Simulation summary

W on Pd(110) in pseudomorphic registry, 3-layer film; r²SCAN+rVV10 (remark: the program warned about an electronic state; the slab's magnetism may be an artefact); WF 4.45 eV; minimum first-layer–substrate Pd distance 2.68 Å; Bader atomic charge averaged over the first layer 0.56 e; surface-layer spin moment per atom, magnitude, from Hirshfeld analysis 0.23 μ_B; d-band center of the top layer relative to the Fermi level 0.10 eV
wurtzite-type GaN with yttrium substituted on 8.33% of the cation sites, film orientation (0001), -2% biaxial strain, Ga44Y4N48 simulation cell, one quasi-random structure; r2SCAN meta-GGA (remark: not checked against measurements); clamped static relative permittivity perpendicular to the c axis 9.72; κ33 (static, fixed strain) 11.23
gas-phase ion-pair formation e⁻ + WF6(NMe3) → WF5(NMe3)⁺ + F⁻ + e⁻; PBE0-D3(BJ)//ωB97X-D3(BJ) (remark: not checked against measurements); thermodynamic threshold (T = 0 K) 8.22 eV
AlH3* dissociation to AlH2* + H* on the CoAl(110) surface exposing both Al and Co; r²SCAN+rVV10//rev-vdW-DF2 (remark: the same calculation in rev-vdW-DF2 missed its lab check; the slab's lower magnetic state isn't used); activation energy from the adsorbed reactant 0.02 eV; apparent activation barrier, referenced to the gas-phase reactant -4.14 eV
one sulfur atom replacing a host atom 5.2 Å beneath the (100) face of ferromagnetic nickel; RPBE on rescaled rev-vdW-DF2 geometries (remark: the same calculation in rev-vdW-DF2 missed its lab check on pure metals); substitution energy with S referenced to gas-phase H2S minus H2 and Ni to ferromagnetic bulk Ni 0.91 eV
a-InGaZnO (In:Ga:Zn = 4:1:1), Ga atom (bonded to 4 O at 1.81 to 1.88 Å) (the higher in coupling of 2 such), defect-free, melt-quenched sample 2; r²SCAN with semicore states (remark: such values missed their lab check; a learned potential made the glass); NQCC C_Q for Ga-71 15.5 MHz
CH3C adsorbed on the Rh(111) surface; rev-vdW-DF2 (remark: this method missed its lab check); formation energy referenced to gas-phase CH4 and H2 0.84 eV
InGaZnO4 (P2/m, #10), technetium substituting for gallium, ordered cations, spin moment of 2 μB in the +2 charge state and 3 μB in the +1 charge state; HSE06 hybrid DFT (remark: such energies were too low in their lab check); vertical absorption energy for exciting an electron from the defect at charge +1 to the conduction band 2.27 eV; Eem for hole capture at q = +1 (vertical, if radiative) 0.75 eV
conversion of surface-bound Zn(C2H5)2 and MoF5 into surface-bound Zn(C2H5)2F and MoF4 on Mo(110); rev-vdW-DF2 (remark: this method missed its lab check; no saddle, as the path falls straight to the products; the top lies below the separated reactants or products); top of the proposed energy profile, referenced to the individually adsorbed reactants -0.05 eV
CH substituting for Se in freestanding monolayer 2H-WSe2; HSE06 hybrid DFT (remark: depends on the cell's size; not checked against measurements); formation energy when neutral (from graphite, H2 gas and solid Se) 2.27 eV
bare TiN(100) surface, reaction [C4H10N]* + Ru(tmm)(CO)3 → [C4H10N]Ru(tmm)(CO)2* + CO (Ru(tmm)(CO)3 = tricarbonyl(trimethylenemethane)ruthenium) at a full inhibitor layer of butylamine (bound by BuNH2 → C4H10N* + ½ H2; 5.6 per nm²), A = 1.78 nm² per cell; optB88-vdW//r²SCAN+rVV10 (remark: not checked against measurements; from a constrained structure, not a true saddle; its electronic state is in doubt); transition-state energy relative to the adsorbed state 3.91 eV
clean W(110) surface, Mo(CO)6 adsorbed on a full inhibitor layer of 3-hexyne (bound by hexyne → C6H9* + ½ H2; 3.4 per nm²), less one molecule per cell,, supercell area 1.48 nm², p_gas = 10 Pa; transition-state theory on r²SCAN+rVV10 (remark: not checked against measurements; the adsorbed molecule has taken so much charge that it has all but reacted; with estimated vibrations); log₁₀ of the equilibrium fractional surface coverage of the undissociated molecule at 250 °C, reactions excluded 0.0